First-principles data

Crystal  Symmetry  Theory  Result
HfPt6Sn  P4/mmm  r2SCAN  unscreened plasma energy of the conduction electrons 1.97 eV; lowest principal unscreened plasma frequency 1.87 eV; lowest plasmon energy 13.52 eV; total solar absorptance of an opaque surface 43 %; visible light transmittance of a 10 nm film 15 %; energy width ΔE of the hyperbolic window 0.00 eV
Ca5Ga2Bi  I4/mcm  r2SCAN  plasma frequency 1.67 eV; Fermi-surface rms average of vF 2.82 ×10⁵ m/s; interconnect figure of merit ρλ 54.1 ×10⁻¹⁶ Ω m²; lowest plasma frequency ωp 1.50 eV; Drude plasma energy (maximum over directions) 1.75 eV; ρλ product along the best axis 50.3 ×10⁻¹⁶ Ω m²
alpha-Li7VN4  -  r2SCAN  ΔE(VB1–VB2) 0.58 eV
U2TiS5  Pnma  HSE06  calculated minimum direct band gap 0.21 eV
Cs2TlHg2F7  I4/mmm  r2SCAN shifted to the HSE06 gap  energy at which direct absorption first reaches 1 per micrometre 4.76 eV; calculated E_onset − Eg 1.18 eV; energy at which direct absorption first reaches 10 per micrometre 5.42 eV; direct absorption coefficient at 589 nm 0.00 per μm; ideal solar cell efficiency for a 0.5 μm thick absorber with direct absorption only 0.0 %
CaAuAl2  Cmcm  r2SCAN  E_form -0.6 eV atom⁻¹
Mn16GeC4  C2/m  r2SCAN  atomic volume 12 Å³ per atom
IrPTe  Pca21  r2SCAN  G-modulus 111 GPa; E 272 GPa; Poisson ratio (ν) 0.22; theoretical density 10.4 g/cm^3; B 164 GPa; universal anisotropy index A^U 0.21
Na2PaCl6  P42/mnm  r2SCAN+rVV10  E_form -2.2 eV atom⁻¹
HfTiAs2  P63mc  r2SCAN  plasma frequency 2.58 eV; Fermi-surface rms average of vF 3.44 ×10⁵ m/s; interconnect figure of merit ρλ 27.7 ×10⁻¹⁶ Ω m²; lowest plasma frequency ωp 2.00 eV; Drude plasma energy (maximum over directions) 2.83 eV; ρλ product along the best axis 24.3 ×10⁻¹⁶ Ω m²
CrMnCo2  I4/mmm  r2SCAN  real dielectric function ε1(633 nm) 7.5; ε″(633 nm) 34
Hf2FeRu  P4/mmm  r2SCAN  E_form -0.5 eV atom⁻¹
trirutile Bi2MgO6  -  r2SCAN+SOC  spin splitting ΔEVB 0.00 meV; valence-band spin-splitting coefficient α 0.00 eV Å; SOC-induced conduction-band spin splitting 0.00 meV; conduction-band spin-splitting constant α 0.00 eV Å
Cs3PbCo2F9  P-3m1  r2SCAN+U  average Bader volume of Cs 30.5 Å3; average Bader volume of Pb 20.0 Å3; average Bader volume of Co 9.5 Å3; average Bader volume of F 14.1 Å3
AgPtF4  I4/mcm  r2SCAN  conduction-band effective mass parallel to the ab plane 3.2 m₀
SrCu4P2  R-3m  r2SCAN  density of states at the Fermi level 0.23 per eV per atom